At the transition-state theory on PBEsol with r2SCAN+rVV10's prefactor level, a lone Au adatom on 3% biaxially compressed Cu(110) (remark: not checked against measurements; the prefactor is assumed, and may be tenfold off) shows a rate constant kex(25 °C) per path for exchange with a surface atom of 9.3e+07 s⁻¹, a rate constant kex(100 °C) per path for exchange with a surface atom of 6.6e+08 s⁻¹, a rate constant kex(250 °C) per path for exchange with a surface atom of 6.1e+09 s⁻¹ and a rate constant kex(400 °C) per path for exchange with a surface atom of 2.1e+10 s⁻¹.
At the transition-state theory on r2SCAN+rVV10 level, one adsorbed Cr atom on an Rh(100) substrate (remark: this method missed its lab check on barriers; the program warned about an electronic state; functionals disagree on its spin; the prefactor is assumed, and may be tenfold off) shows a rate constant kex(25 °C) per path for exchange with a surface atom of 8.8e-11 s⁻¹, a rate constant kex(100 °C) per path for exchange with a surface atom of 3.1e-06 s⁻¹, a rate constant kex(250 °C) per path for exchange with a surface atom of 0.47 s⁻¹ and a rate constant kex(400 °C) per path for exchange with a surface atom of 350 s⁻¹.
According to transition-state theory on PBEsol with r2SCAN+rVV10's prefactor, a single Al adatom on the Al_0.75Ga_0.25 surface alloy on Al(111) (alloyed in the top layer only) (remark: not checked against measurements; the added element's arrangement is assumed; the prefactor is assumed, and may be tenfold off) has a rate constant kex(25 °C) per path for exchange with a surface atom of 460000 s⁻¹, a rate constant kex(100 °C) per path for exchange with a surface atom of 1.1e+07 s⁻¹, a rate constant kex(250 °C) per path for exchange with a surface atom of 3.9e+08 s⁻¹ and a rate constant kex(400 °C) per path for exchange with a surface atom of 2.9e+09 s⁻¹.
At the transition-state theory on RPBE with r2SCAN+rVV10's prefactor level, a single Cu adatom on a pseudomorphic monolayer Cu film on Pt(111) (remark: not checked against measurements; the added element's arrangement is assumed; the prefactor is assumed, and may be tenfold off) shows a rate constant kex(25 °C) per path for exchange with a surface atom of 650 s⁻¹, a rate constant kex(100 °C) per path for exchange with a surface atom of 55000 s⁻¹, a rate constant kex(250 °C) per path for exchange with a surface atom of 8.6e+06 s⁻¹ and a rate constant kex(400 °C) per path for exchange with a surface atom of 1.4e+08 s⁻¹.
According to transition-state theory on r2SCAN+rVV10 with PBEsol's prefactor, a single Si adatom on Pd(100) (remark: this method missed its lab check on barriers; the slab's magnetism may be an artefact; the prefactor is assumed, and may be tenfold off) has a rate constant kex(25 °C) per path for exchange with a surface atom of 2700 s⁻¹, a rate constant kex(100 °C) per path for exchange with a surface atom of 220000 s⁻¹, a rate constant kex(250 °C) per path for exchange with a surface atom of 3.3e+07 s⁻¹ and a rate constant kex(400 °C) per path for exchange with a surface atom of 5.3e+08 s⁻¹.
According to transition-state theory on r2SCAN+rVV10 with RPBE's prefactor, one adsorbed Sb atom on an Fe(100) substrate (remark: this method missed its lab check on barriers; the prefactor is assumed, and may be tenfold off) has a rate constant kex(25 °C) per path for exchange with a surface atom of 3.2e-12 s⁻¹, a rate constant kex(100 °C) per path for exchange with a surface atom of 2.2e-07 s⁻¹, a rate constant kex(250 °C) per path for exchange with a surface atom of 0.069 s⁻¹ and a rate constant kex(400 °C) per path for exchange with a surface atom of 78 s⁻¹.
According to transition-state theory on PBEsol with r2SCAN+rVV10's prefactor, one adsorbed Ga atom on an Au(111) substrate (remark: the same calculation in r2SCAN+rVV10 missed its lab check on barriers; the prefactor is assumed, and may be tenfold off) has a rate constant kex(25 °C) per path for exchange with a surface atom of 2600 s⁻¹, a rate constant kex(100 °C) per path for exchange with a surface atom of 150000 s⁻¹, a rate constant kex(250 °C) per path for exchange with a surface atom of 1.6e+07 s⁻¹ and a rate constant kex(400 °C) per path for exchange with a surface atom of 2.1e+08 s⁻¹.
At the transition-state theory on RPBE with r2SCAN+rVV10's prefactor level, a single Co atom adsorbed on a pseudomorphic Pd bilayer on Mo(110) (remark: not checked against measurements; probably depends on the cell's size; the added element's arrangement is assumed; the prefactor is assumed, and may be tenfold off) shows a rate constant kex(25 °C) per path for exchange with a surface atom of 4.4 s⁻¹, a rate constant kex(100 °C) per path for exchange with a surface atom of 1100 s⁻¹, a rate constant kex(250 °C) per path for exchange with a surface atom of 590000 s⁻¹ and a rate constant kex(400 °C) per path for exchange with a surface atom of 1.9e+07 s⁻¹.